1. Ti2Co4CuRh [P4/mmm], 1 + 1 superlattice: PBEsol+DMFT maximum dynamically screened moment of a d shell in the paramagnetic state 0.320 μ_B, instantaneous d-shell moment (maximum over sites) 1.622 μ_B, quasiparticle mass enhancement 1/Z 1.562
2. cubic Mn₂CoSn [F4̄3m]: PBEsol+DMFT maximum dynamically screened moment of a d shell in the paramagnetic state 3.102 μ_B, instantaneous d-shell moment (maximum over sites) 3.351 μ_B
3. rhombohedral Nb₂Ta₂Co₆AgIr [R3m], 1/1 superlattice: PBEsol+DMFT maximum dynamically screened moment of a d shell in the paramagnetic state 0.282 μ_B, instantaneous d-shell moment (maximum over sites) 1.771 μ_B, quasiparticle mass enhancement 1/Z 1.337
4. orthorhombic ordered LaZr₀.₅Ti₀.₅Si₀.₅Ge₀.₅ [P222₁], 1/1 superlattice: PBEsol+DMFT maximum dynamically screened moment of a d shell in the paramagnetic state 0.418 μ_B, instantaneous d-shell moment (maximum over sites) 1.669 μ_B, quasiparticle mass enhancement 1/Z 1.129
5. Hf2V4AsP [Amm2], 1 + 1 superlattice: PBEsol+DMFT maximum dynamically screened moment of a d shell in the paramagnetic state 0.192 μ_B, instantaneous d-shell moment (maximum over sites) 1.878 μ_B, quasiparticle mass enhancement 1/Z 1.253
6. Ni3Cu [Imm2]: PBEsol+DMFT maximum dynamically screened moment of a d shell in the paramagnetic state 0.313 μ_B, instantaneous d-shell moment (maximum over sites) 1.024 μ_B, quasiparticle mass enhancement 1/Z 2.264
7. orthorhombic TiMn₂B [Cmcm]: PBEsol+DMFT maximum dynamically screened moment of a d shell in the paramagnetic state 0.397 μ_B, instantaneous d-shell moment (maximum over sites) 1.960 μ_B, quasiparticle mass enhancement 1/Z 1.431
8. B2 CoGa [Pm-3m]: PBEsol+DMFT maximum dynamically screened moment of a d shell in the paramagnetic state 0.204 μ_B, instantaneous d-shell moment (maximum over sites) 1.368 μ_B, quasiparticle mass enhancement 1/Z 1.494
9. MoIr2Ga [P4/mmm]: PBEsol+DMFT maximum dynamically screened moment of a d shell in the paramagnetic state 0.122 μ_B, instantaneous d-shell moment (maximum over sites) 1.766 μ_B, quasiparticle mass enhancement 1/Z 1.077
10. Ti4Cu3Ni3 [Cmme], 2 + 2 superlattice: PBEsol+DMFT maximum dynamically screened moment of a d shell in the paramagnetic state 0.208 μ_B, instantaneous d-shell moment (maximum over sites) 1.666 μ_B, quasiparticle mass enhancement 1/Z 1.260
11. orthorhombic FeRuP₂ [Imm2]: PBEsol+DMFT maximum dynamically screened moment of a d shell in the paramagnetic state 0.313 μ_B, instantaneous d-shell moment (maximum over sites) 1.728 μ_B, quasiparticle mass enhancement 1/Z 1.377
12. rhombohedral Ti₂CuZn₃ [R3̄m]: PBEsol+DMFT maximum dynamically screened moment of a d shell in the paramagnetic state 0.837 μ_B, instantaneous d-shell moment (maximum over sites) 1.868 μ_B, quasiparticle mass enhancement 1/Z 1.721